| Formula | Symmetry | System | Theory | Volume [Å³/atom] |
|---|---|---|---|---|
| CsRb$_3$Pt$_2$Bi$_2$Sb$_2$ | #38 | 1:1 superlattice | DFT (PBEsol) | 36.3 |
| CaMgPN$_3$ | #8 | 1:1 superlattice | DFT (r2SCAN) | 12.4 |